Simulation summary

With RPBE//rev-vdW-DF2, we obtain for the reaction N2* → 2 N* on Rh(100) an activation energy from the adsorbed reactant of 1.32 eV and a transition-state energy relative to the gas-phase reactant of 1.41 eV. Calculations on CHOH(ads) → CH(ads) + OH(ads) on η2-phase CuAl(001), Al/Cu-terminated, Miller indices referred to axes b < c < a with RPBE//rev-vdW-DF2 yield an activation energy from the adsorbed reactant of 0.26 eV. With RPBE//rev-vdW-DF2, we obtain for decomposition of adsorbed Ti(C6H6)2 to adsorbed Ti(C6H6) and adsorbed C6H6 on Si/Ti-terminated Ti5Si3(0001) an activation energy from the adsorbed reactant of 0.77 eV and a transition-state energy relative to the gas-phase reactant of 0.27 eV. With RPBE//rev-vdW-DF2, we obtain for the reaction TaCpN* → Ta(Cp)* + N* on N-terminated ε-TaN(10-11) (remark: the saddle has no imaginary mode on a rigid slab) an activation energy from the adsorbed reactant of 0.93 eV. Calculations on the Ir(hfac)(CO)2* → Ir(CF3C(O)CC(CF3)O)(CO)2* + H* step on an iridium(211) surface precovered with 7.7 NH per nm² (1.82 nm² cell, hfac: hexafluoroacetylacetonate) with RPBE//rev-vdW-DF2 (remark: an adsorbed state may be short-lived; it may split as it lands; the barrier may be far too high, as the path may not begin at the reactant's lowest pose; the reactant is unbound in this method, so this means little) yield an activation energy from the adsorbed reactant of 2.58 eV. Calculations on the reaction CH3CH(CH3)CH3* → CH3C(CH3)CH3* + H* on Al-terminated NiAl(100) with r2SCAN+rVV10//rev-vdW-DF2 (remark: the same calculation in rev-vdW-DF2 missed its lab check) yield an activation energy from the adsorbed reactant of 1.28 eV and a transition-state energy relative to the gas-phase reactant of 0.90 eV. With rev-vdW-DF2, we obtain for the reaction Hf(N(CH3)2)(NH2)(Cp)* → Hf(HN(CH3)2)Cp(NH)* on Hf/N-terminated HfN(100) (remark: this method missed its lab check) an activation energy from the adsorbed reactant of 2.08 eV. Calculations on the reaction Si2Cl6* → SiCl2SiCl3* + Cl* on Si-terminated PtSi(011) (axes b < a < c) precovered with 3.8 CH3 per nm² (1.58 nm² cell) with r2SCAN+rVV10//rev-vdW-DF2 (remark: the same calculation in rev-vdW-DF2 missed its lab check on clean surfaces' barriers; DFT didn't follow the whole path) yield an activation energy from the adsorbed reactant of 0.46 eV, a transition-state energy relative to the gas-phase reactant of -0.17 eV and a ΔΔE_TS (covered − clean, each vs. gas phase) of 0.01 eV. With rev-vdW-DF2, we obtain for TiO(ads) → Ti(ads) + O(ads) on mixed N/Ti-terminated TiN(100) (remark: this method missed its lab check) an activation energy from the adsorbed reactant of 2.40 eV. Calculations on the reaction WCl6* → WCl5* + Cl* on Si-terminated tetragonal WSi2(112) precovered with 18.5 W per nm² (1.24 nm² cell) with optB88-vdW//rev-vdW-DF2 (remark: the same calculation in rev-vdW-DF2 missed its lab check on clean surfaces' barriers; an adsorbed state may be short-lived; it may split as it lands; the layer is metastable; only an estimate, as no saddle converged) yield an activation energy from the adsorbed reactant of 0.02 eV and a reverse activation barrier from the separately adsorbed products of 4.54 eV. Calculations on the reaction Si2Cl6* → SiCl2SiCl3* + Cl* on Si-terminated tetragonal MoSi2(112) precovered with 16.9 Si per nm² (1.24 nm² cell) with RPBE//rev-vdW-DF2 (remark: the surface itself rearranges; the layer rearranges into a lower form than its reference; the layer has a lower arrangement that the search missed; counts from the reactant's rearranged layer; DFT didn't follow the whole path; the reactant is unbound in this method, so this means little) yield an activation energy from the adsorbed reactant of 0.68 eV. With rev-vdW-DF2, we obtain for the step Ru(acac)3* → Ru(CH3C(O)CHC(CH2)O)(acac)2* + H* on the (10-15) face of ruthenium precovered by 10.6 B atoms per nm² (1.69 nm² cell, acac: acetylacetonate) (remark: this method missed its lab check on clean surfaces' barriers; the surface itself rearranges; the program warned about an electronic state; the search may have missed a lower arrangement of the layer) an activation energy from the adsorbed reactant of 0.46 eV. Calculations on Al(CH3)Cl2* → Al(CH3)Cl* + Cl* on the Al-terminated Ni2Al3(10-11) surface with rev-vdW-DF2 (remark: this method missed its lab check) yield an activation energy from the adsorbed reactant of 0.38 eV and a transition-state energy relative to the gas-phase reactant of -1.98 eV. With RPBE//rev-vdW-DF2, we obtain for the reaction MoF6* → MoF5* + F* on Si-terminated Mo3Si(110) precovered with 14.8 F per nm² (1.35 nm² cell) (remark: the surface itself rearranges; the layer has a lower arrangement that the search missed; the saddle has no imaginary mode on a rigid slab; the layer rearranges into a higher form than its reference, and a lower one may exist; may include a further rebuilding of the surface; the reactant is unbound in this method, so this means little) an activation energy from the adsorbed reactant of 0.69 eV. Calculations on CCHCH2CHCCHCO(a) → CHCCHCH2CHC(a) + CO(a) on the platinum (111) surface with RPBE//rev-vdW-DF2 yield an activation energy from the adsorbed reactant of 1.09 eV. Calculations on CH3O* + SiH2* formation from SiH2OCH3* on the (210) plane of HfSi with a terminating Si layer (unit cell edges b < c < a) with r2SCAN+rVV10//rev-vdW-DF2 (remark: the same calculation in rev-vdW-DF2 missed its lab check) yield an activation energy from the adsorbed reactant of 0.70 eV. With RPBE//rev-vdW-DF2, we obtain for the reaction Al(CH3O)I* → Al(CH3O)* + I* on Al-terminated D023-ZrAl3(110) an activation energy from the adsorbed reactant of 0.51 eV. Calculations on the elementary step HCOOH* → COOH* + H* on (CH3)3CN-covered Mo(110) with 1.7 preadsorbed (CH3)3CN per nm² (1.75 nm² cell) with rev-vdW-DF2 (remark: this method missed its lab check on clean surfaces' barriers) yield an activation energy from the adsorbed reactant of 0.35 eV and a reverse activation barrier from the separately adsorbed products of 0.89 eV. Calculations on the elementary step *CH3CCHCCH2 → *CH3CCHCCH + *H over Sc/Si-terminated ScSi(010) (lattice parameters ordered c < a < b) with r2SCAN+rVV10//rev-vdW-DF2 (remark: the same calculation in rev-vdW-DF2 missed its lab check) yield an activation energy from the adsorbed reactant of 1.02 eV. With rev-vdW-DF2, we obtain for the reaction TiCpCl3* → TiCpCl2* + Cl* on Al-terminated γ-TiAl(110) precovered with 7.3 CH3 per nm² (1.37 nm² cell) (remark: this method missed its lab check on clean surfaces' barriers; the surface itself rearranges; the layer rearranges into a lower form than its reference; counts from the reactant's rearranged layer) an activation energy from the adsorbed reactant of 1.15 eV. Calculations on the reaction Ni(CH3N(CH3)CH2C(CH3)O)(dmap)* → Ni(dmap)* + CH3N(CH3)CH2C(CH3)O* on Ni-terminated δ-Ni2Si(100) (axes b < a < c) (dmap: 1-dimethylamino-2-propoxide) with r2SCAN+rVV10//rev-vdW-DF2 (remark: the same calculation in rev-vdW-DF2 missed its lab check) yield an activation energy from the adsorbed reactant of 0.57 eV. With optB88-vdW//rev-vdW-DF2, we obtain for SiBrN(CH3)2* → N(CH3)2* + SiBr* on the Si-terminated C49-TiSi2(021) surface (a < c < b) (remark: the same calculation in rev-vdW-DF2 missed its lab check) an activation energy from the adsorbed reactant of 0.32 eV. With r2SCAN+rVV10//rev-vdW-DF2, we obtain for the reaction Sc(N(CH3)2)3* → Sc(N(CH3)2)2* + N(CH3)2* on Al/Sc-terminated Al3Sc(111) precovered with 6.9 CH3 per nm² (2.03 nm² cell) (remark: the same calculation in rev-vdW-DF2 missed its lab check on clean surfaces' barriers; getting through the layer probably has a higher barrier) an activation energy from the adsorbed reactant of 0.67 eV and a transition-state energy relative to the gas-phase reactant of -0.63 eV. With r2SCAN+rVV10//rev-vdW-DF2, we obtain for the reaction [CH3][N]1[SiH2]2[N]([CH3])[C]12[CH3]* → cyclo[C(CH3)N(CH3)SiH2N(CH3)]* on Ni/Si-terminated NiSi(010) (axes b < a < c) (remark: the same calculation in rev-vdW-DF2 missed its lab check; a bond is so stretched that an adsorbate may be little more than its pieces; further bonds break past the saddle) an activation energy from the adsorbed reactant of 0.48 eV. With r2SCAN+rVV10//rev-vdW-DF2, we obtain for the reaction Al(N(CH3)2)2Cl* → Al(N(CH3)2)2* + Cl* on Al/Cu-terminated θ-CuAl2(101) (remark: the same calculation in rev-vdW-DF2 missed its lab check) an activation energy from the adsorbed reactant of 0.70 eV and a transition-state energy relative to the gas-phase reactant of -2.10 eV. With rev-vdW-DF2, we obtain for the SiH3–Cl bond-breaking step SiH3Cl* → SiH3* + Cl* on Si-terminated NbSi2(10-12) with 7.8 CH3 nm⁻² preadsorbed (1.53 nm² cell) (remark: this method missed its lab check on clean surfaces' barriers; the surface itself rearranges; the layer rearranges into a higher form than its reference, and a lower one may exist; the barrier may be too high, as the path starts above the reactants' lowest state; may include a further rebuilding of the surface; the barrier may be too low, as DFT didn't follow the whole path) an activation energy from the adsorbed reactant of 0.80 eV and a reverse activation barrier from the separately adsorbed products of 1.31 eV. Calculations on decomposition of adsorbed CH3N(CH)CH to adsorbed CH3NCH and adsorbed CH on Al/Ru-terminated RuAl(110) with rev-vdW-DF2 (remark: this method missed its lab check) yield an activation energy from the adsorbed reactant of 0.52 eV. Calculations on MoOI2* → MoOI* + I* on the Si-terminated Mo5Si3(110) surface with optB88-vdW//rev-vdW-DF2 (remark: the same calculation in rev-vdW-DF2 missed its lab check; the barrier may be too low, as DFT didn't follow the whole path) yield an activation energy from the adsorbed reactant of 0.97 eV. With r2SCAN+rVV10//rev-vdW-DF2, we obtain for the reaction RhCl(CO)2* → Rh(CO)2* + Cl* on Al/Rh-terminated RhAl(110) precovered with 11.9 H per nm² (1.01 nm² cell) (remark: the same calculation in rev-vdW-DF2 missed its lab check on clean surfaces' barriers; the barrier may be too high, as the path starts above the reactants' lowest state; the saddle has no imaginary mode on a rigid slab) an activation energy from the adsorbed reactant of 0.70 eV and a transition-state energy relative to the gas-phase reactant of -2.54 eV. With rev-vdW-DF2, we obtain for the reaction SiH3CH3* → SiH2CH3* + H* on Si-terminated CoSi2(111) precovered with 5.4 Co per nm² (1.12 nm² cell) (remark: this method missed its lab check on clean surfaces' barriers; an adsorbed state may be short-lived; it may split as it lands; the saddle has no imaginary mode on a rigid slab) an activation energy from the adsorbed reactant of 0.00 eV. Calculations on the reaction Co(acac)2* → Co(CH3C(O)CHC(CH2)O)(acac)* + H* on Co/Si-terminated CoSi(100) precovered with 3.8 I per nm² (1.56 nm² cell, acac: acetylacetonate) with rev-vdW-DF2 (remark: this method missed its lab check on clean surfaces' barriers; a pose with a barely broken bond is lower; an adsorbed state may be short-lived; the barrier may be too high, as the path starts above the reactants' lowest state; the search may have missed a lower arrangement of the layer) yield an activation energy from the adsorbed reactant of 1.30 eV. With r2SCAN+rVV10//rev-vdW-DF2, we obtain for HCl* dissociation to Cl* + H* on Si-precovered (5.9 nm⁻²) Si-terminated TaSi2(10-12) (1.53 nm² cell) (remark: the same calculation in rev-vdW-DF2 missed its lab check on clean surfaces' barriers; the search may have missed a lower arrangement of the layer) an activation energy from the adsorbed reactant of 0.12 eV, a reverse activation barrier from the separately adsorbed products of 1.52 eV, a transition-state energy relative to the gas-phase reactant of -0.16 eV and a ΔΔE_TS (covered − clean, each vs. gas phase) of 0.00 eV.